{"formula": "gaseous GeOCl2", "case": "name: dichlorooxogermanium", "xc": "binary-encounter-Bethe (BEB) theory on Hartree-Fock orbitals with an ωB97M-V threshold", "remark": "not checked against measurements", "total electron-impact ionization cross section Q_ion(12 eV) [Å²]": 0.0987, "total electron-impact ionization cross section Q_ion(15 eV) [Å²]": 0.722, "total electron-impact ionization cross section Q_ion(20 eV) [Å²]": 2.99, "total electron-impact ionization cross section Q_ion(30 eV) [Å²]": 6.28, "total electron-impact ionization cross section Q_ion(50 eV) [Å²]": 9.09, "total electron-impact ionization cross section Q_ion(70 eV) [Å²]": 9.77}
{"formula": "gaseous InCl2(NH2)", "case": "name: amidodichloroindium", "xc": "binary-encounter-Bethe (BEB) theory on Hartree-Fock orbitals with an ωB97M-V threshold", "remark": "not checked against measurements", "total electron-impact ionization cross section Q_ion(12 eV) [Å²]": 0.196, "total electron-impact ionization cross section Q_ion(15 eV) [Å²]": 1.58, "total electron-impact ionization cross section Q_ion(20 eV) [Å²]": 4.42, "total electron-impact ionization cross section Q_ion(30 eV) [Å²]": 8.10, "total electron-impact ionization cross section Q_ion(50 eV) [Å²]": 11.4, "total electron-impact ionization cross section Q_ion(70 eV) [Å²]": 12.1}
{"formula": "gaseous PbOF", "case": "name: fluorooxolead", "xc": "binary-encounter-Bethe (BEB) theory on Hartree-Fock orbitals with an ωB97M-V threshold", "remark": "not checked against measurements; too low, as an outer core shell is left out", "total electron-impact ionization cross section Q_ion(12 eV) [Å²]": 0.0817, "total electron-impact ionization cross section Q_ion(15 eV) [Å²]": 0.482, "total electron-impact ionization cross section Q_ion(20 eV) [Å²]": 1.60, "total electron-impact ionization cross section Q_ion(30 eV) [Å²]": 3.39, "total electron-impact ionization cross section Q_ion(50 eV) [Å²]": 5.01, "total electron-impact ionization cross section Q_ion(70 eV) [Å²]": 5.54}
{"formula": "gaseous GeCl3(OSiMe3)", "case": "name: trichloro(trimethylsiloxy)germane", "xc": "binary-encounter-Bethe (BEB) theory on Hartree-Fock orbitals with an ωB97M-V threshold", "remark": "not checked against measurements", "total electron-impact ionization cross section Q_ion(12 eV) [Å²]": 0.355, "total electron-impact ionization cross section Q_ion(15 eV) [Å²]": 2.00, "total electron-impact ionization cross section Q_ion(20 eV) [Å²]": 7.62, "total electron-impact ionization cross section Q_ion(30 eV) [Å²]": 15.7, "total electron-impact ionization cross section Q_ion(50 eV) [Å²]": 22.5, "total electron-impact ionization cross section Q_ion(70 eV) [Å²]": 24.0}
{"formula": "gaseous GeBr3I", "case": "name: tribromoiodogermane", "xc": "binary-encounter-Bethe (BEB) theory on Hartree-Fock orbitals with an ωB97M-V threshold", "remark": "not checked against measurements", "total electron-impact ionization cross section Q_ion(12 eV) [Å²]": 0.913, "total electron-impact ionization cross section Q_ion(15 eV) [Å²]": 4.12, "total electron-impact ionization cross section Q_ion(20 eV) [Å²]": 9.29, "total electron-impact ionization cross section Q_ion(30 eV) [Å²]": 15.2, "total electron-impact ionization cross section Q_ion(50 eV) [Å²]": 19.1, "total electron-impact ionization cross section Q_ion(70 eV) [Å²]": 19.1}
{"formula": "gaseous B(CH2tBu)Cl2", "case": "name: dichloro(neopentyl)borane", "xc": "binary-encounter-Bethe (BEB) theory on Hartree-Fock orbitals with an ωB97M-V threshold", "remark": "not checked against measurements", "total electron-impact ionization cross section Q_ion(12 eV) [Å²]": 0.142, "total electron-impact ionization cross section Q_ion(15 eV) [Å²]": 1.67, "total electron-impact ionization cross section Q_ion(20 eV) [Å²]": 6.26, "total electron-impact ionization cross section Q_ion(30 eV) [Å²]": 13.2, "total electron-impact ionization cross section Q_ion(50 eV) [Å²]": 19.1, "total electron-impact ionization cross section Q_ion(70 eV) [Å²]": 20.4}
{"formula": "gaseous BH2(NHMe)", "case": "name: (methylamino)borane", "xc": "binary-encounter-Bethe (BEB) theory on Hartree-Fock orbitals with an ωB97M-V threshold", "remark": "not checked against measurements", "total electron-impact ionization cross section Q_ion(12 eV) [Å²]": 0.195, "total electron-impact ionization cross section Q_ion(15 eV) [Å²]": 0.798, "total electron-impact ionization cross section Q_ion(20 eV) [Å²]": 2.39, "total electron-impact ionization cross section Q_ion(30 eV) [Å²]": 4.94, "total electron-impact ionization cross section Q_ion(50 eV) [Å²]": 7.07, "total electron-impact ionization cross section Q_ion(70 eV) [Å²]": 7.54}
{"formula": "gaseous GeHBr3", "case": "name: tribromogermane", "xc": "binary-encounter-Bethe (BEB) theory on Hartree-Fock orbitals with an ωB97M-V threshold", "remark": "not checked against measurements", "total electron-impact ionization cross section Q_ion(12 eV) [Å²]": 0.270, "total electron-impact ionization cross section Q_ion(15 eV) [Å²]": 2.52, "total electron-impact ionization cross section Q_ion(20 eV) [Å²]": 6.48, "total electron-impact ionization cross section Q_ion(30 eV) [Å²]": 11.2, "total electron-impact ionization cross section Q_ion(50 eV) [Å²]": 14.4, "total electron-impact ionization cross section Q_ion(70 eV) [Å²]": 14.7}
{"formula": "gaseous GeMe2Cl2", "case": "name: dichlorodimethylgermane", "xc": "binary-encounter-Bethe (BEB) theory on Hartree-Fock orbitals with an ωB97M-V threshold", "remark": "not checked against measurements", "total electron-impact ionization cross section Q_ion(12 eV) [Å²]": 0.164, "total electron-impact ionization cross section Q_ion(15 eV) [Å²]": 1.57, "total electron-impact ionization cross section Q_ion(20 eV) [Å²]": 5.09, "total electron-impact ionization cross section Q_ion(30 eV) [Å²]": 10.1, "total electron-impact ionization cross section Q_ion(50 eV) [Å²]": 14.1, "total electron-impact ionization cross section Q_ion(70 eV) [Å²]": 14.8}
{"formula": "gaseous GeCl(OMe)", "case": "name: chloro(methoxo)germanium", "xc": "binary-encounter-Bethe (BEB) theory on Hartree-Fock orbitals with an ωB97M-V threshold", "remark": "not checked against measurements", "total electron-impact ionization cross section Q_ion(12 eV) [Å²]": 0.259, "total electron-impact ionization cross section Q_ion(15 eV) [Å²]": 1.45, "total electron-impact ionization cross section Q_ion(20 eV) [Å²]": 3.76, "total electron-impact ionization cross section Q_ion(30 eV) [Å²]": 7.13, "total electron-impact ionization cross section Q_ion(50 eV) [Å²]": 9.88, "total electron-impact ionization cross section Q_ion(70 eV) [Å²]": 10.4}
{"formula": "gaseous PN", "case": "name: phosphorus mononitride", "xc": "binary-encounter-Bethe (BEB) theory on Hartree-Fock orbitals with an ωB97M-V threshold", "remark": "not checked against measurements", "total electron-impact ionization cross section Q_ion(12 eV) [Å²]": 0.0250, "total electron-impact ionization cross section Q_ion(15 eV) [Å²]": 0.711, "total electron-impact ionization cross section Q_ion(20 eV) [Å²]": 1.87, "total electron-impact ionization cross section Q_ion(30 eV) [Å²]": 3.44, "total electron-impact ionization cross section Q_ion(50 eV) [Å²]": 4.63, "total electron-impact ionization cross section Q_ion(70 eV) [Å²]": 4.84}
{"formula": "gaseous ZrF4(SMe2)", "case": "name: (dimethyl sulfide)tetrafluorozirconium", "xc": "binary-encounter-Bethe (BEB) theory on Hartree-Fock orbitals with an ωB97M-V threshold", "remark": "not checked against measurements; Hartree-Fock's electronic state may differ from DFT's", "total electron-impact ionization cross section Q_ion(12 eV) [Å²]": 0.263, "total electron-impact ionization cross section Q_ion(15 eV) [Å²]": 0.827, "total electron-impact ionization cross section Q_ion(20 eV) [Å²]": 3.05, "total electron-impact ionization cross section Q_ion(30 eV) [Å²]": 7.86, "total electron-impact ionization cross section Q_ion(50 eV) [Å²]": 12.7, "total electron-impact ionization cross section Q_ion(70 eV) [Å²]": 14.5}
{"formula": "gaseous CrO2HEt", "case": "name: ethylhydridodioxochromium", "xc": "binary-encounter-Bethe (BEB) theory on Hartree-Fock orbitals with an ωB97M-V threshold", "remark": "not checked against measurements; its ionization threshold is unsure; Hartree-Fock's electronic state may differ from DFT's", "total electron-impact ionization cross section Q_ion(12 eV) [Å²]": 0.115, "total electron-impact ionization cross section Q_ion(15 eV) [Å²]": 0.719, "total electron-impact ionization cross section Q_ion(20 eV) [Å²]": 2.69, "total electron-impact ionization cross section Q_ion(30 eV) [Å²]": 6.18, "total electron-impact ionization cross section Q_ion(50 eV) [Å²]": 9.56, "total electron-impact ionization cross section Q_ion(70 eV) [Å²]": 10.6}
{"formula": "gaseous n-C6H14", "case": "name: hexane", "xc": "binary-encounter-Bethe (BEB) theory on Hartree-Fock orbitals with an ωB97M-V threshold", "remark": "not checked against measurements", "total electron-impact ionization cross section Q_ion(12 eV) [Å²]": 0.110, "total electron-impact ionization cross section Q_ion(15 eV) [Å²]": 1.34, "total electron-impact ionization cross section Q_ion(20 eV) [Å²]": 4.92, "total electron-impact ionization cross section Q_ion(30 eV) [Å²]": 10.4, "total electron-impact ionization cross section Q_ion(50 eV) [Å²]": 15.1, "total electron-impact ionization cross section Q_ion(70 eV) [Å²]": 16.2}
{"formula": "gaseous PbOCl", "case": "name: chlorooxolead", "xc": "binary-encounter-Bethe (BEB) theory on Hartree-Fock orbitals with an ωB97M-V threshold", "remark": "not checked against measurements; too low, as an outer core shell is left out", "total electron-impact ionization cross section Q_ion(12 eV) [Å²]": 0.176, "total electron-impact ionization cross section Q_ion(15 eV) [Å²]": 1.34, "total electron-impact ionization cross section Q_ion(20 eV) [Å²]": 3.31, "total electron-impact ionization cross section Q_ion(30 eV) [Å²]": 5.87, "total electron-impact ionization cross section Q_ion(50 eV) [Å²]": 7.84, "total electron-impact ionization cross section Q_ion(70 eV) [Å²]": 8.18}
{"formula": "gaseous ZrCl4(NMe3)", "case": "name: tetrachloro(trimethylamine)zirconium", "xc": "binary-encounter-Bethe (BEB) theory on Hartree-Fock orbitals with an ωB97M-V threshold", "remark": "not checked against measurements; Hartree-Fock's electronic state may differ from DFT's", "total electron-impact ionization cross section Q_ion(12 eV) [Å²]": 0.364, "total electron-impact ionization cross section Q_ion(15 eV) [Å²]": 2.59, "total electron-impact ionization cross section Q_ion(20 eV) [Å²]": 8.56, "total electron-impact ionization cross section Q_ion(30 eV) [Å²]": 17.0, "total electron-impact ionization cross section Q_ion(50 eV) [Å²]": 24.0, "total electron-impact ionization cross section Q_ion(70 eV) [Å²]": 25.5}